Calculated properties

Ba$_{3}$Sr$_{3}$Sn$_{2}$PbGe$_{3}$ [C2, no. 5] by r2SCAN -> mass per unit volume 5.341 g/cc, mean nearest-neighbour (NN) spacing 3.141 Å, lattice parameter a 10.26 Å, unit cell dimension b 12.22 Å, c 6.768 Å, lattice parameter β (conventional cell) 101.4 °
Mo6SnPb [Pm-3] by r2SCAN -> mass per unit volume 11.10 g/cc, mean nearest-neighbour (NN) spacing 2.610 Å, mean separation ⟨d⟩ between tin and its 12 closest neighbors 2.858 Å, mean separation ⟨d⟩ between lead and its 12 closest neighbors 2.876 Å
Pd$_{4}$Ge$_{4}$SeS$_{3}$ [P1, no. 1] by r2SCAN -> mass per unit volume 6.992 g/cc, mean nearest-neighbour (NN) spacing 2.380 Å, lattice parameter a 5.915 Å, unit cell dimension b 5.949 Å, c 6.016 Å, mean separation ⟨d⟩ between sulfur and its 4 closest neighbors 2.457 Å
monoclinic KRb5Br6 [Cm, monoclinic] by HSE06 -> mass per unit volume 3.151 g/cc, mean nearest-neighbour (NN) spacing 3.414 Å, lattice parameter a 8.290 Å, unit cell dimension b 14.36 Å, c 8.821 Å, lattice parameter β (conventional cell) 108.3 °
CsRb$_{7}$As$_{2}$I$_{2}$ [Pm, no. 6] by r2SCAN -> mass per unit volume 2.953 g/cc, mean nearest-neighbour (NN) spacing 3.499 Å, lattice parameter a 10.40 Å, unit cell dimension b 6.137 Å, c 10.63 Å, lattice parameter β (conventional cell) 109.9 °
Co$_{5}$Si$_{3}$ [Cmmm, no. 65] by PBEsol -> mass per unit volume 7.675 g/cc, mean nearest-neighbour (NN) spacing 2.326 Å, lattice parameter a 6.307 Å, unit cell dimension b 7.254 Å, c 3.584 Å, mean separation ⟨d⟩ between cobalt and its 8 closest neighbors 2.402 Å
La$_{9}$Co$_{2}$NiBi$_{3}$ [P$\bar{3}$m1, no. 164] by r2SCAN -> mass per unit volume 7.423 g/cc, mean nearest-neighbour (NN) spacing 2.882 Å, lattice parameter a 7.562 Å, c 9.277 Å, mean separation ⟨d⟩ between cobalt and its 6 closest neighbors 2.657 Å, mean separation ⟨d⟩ between nickel and its 6 closest neighbors 2.711 Å
LaIn$_{2}$S$_{4}$ [Cmmm, no. 65] by r2SCAN -> mass per unit volume 4.783 g/cc, mean nearest-neighbour (NN) spacing 2.764 Å, lattice parameter a 7.754 Å, unit cell dimension b 10.85 Å, c 4.101 Å, mean separation ⟨d⟩ between indium and its 6 closest neighbors 2.788 Å
Zr2V2Cu3AgGa8 [Fmm2] by r2SCAN -> mass per unit volume 7.619 g/cc, mean nearest-neighbour (NN) spacing 2.629 Å, lattice parameter a 7.622 Å, unit cell dimension b 7.647 Å, c 17.06 Å, mean separation ⟨d⟩ between copper and its 12 closest neighbors 2.703 Å
Cd$_{4}$Se$_{3}$S [Amm2, no. 38] by PBEsol -> mass per unit volume 5.181 g/cc, mean nearest-neighbour (NN) spacing 2.577 Å, lattice parameter a 4.284 Å, unit cell dimension b 10.45 Å, c 10.29 Å, mean separation ⟨d⟩ between selenium and its 4 closest neighbors 2.636 Å
In10N2As5PSb2 [Pm] by PBEsol -> mass per unit volume 5.753 g/cc, mean nearest-neighbour (NN) spacing 2.499 Å, lattice parameter a 7.264 Å, unit cell dimension b 4.174 Å, c 17.55 Å, lattice parameter β (conventional cell) 97.99 °
Ce2Ni2Al3Si5 [Cm] by r2SCAN -> mass per unit volume 5.227 g/cc, mean nearest-neighbour (NN) spacing 2.493 Å, lattice parameter a 15.88 Å, unit cell dimension b 3.900 Å, c 6.349 Å, lattice parameter β (conventional cell) 90.58 °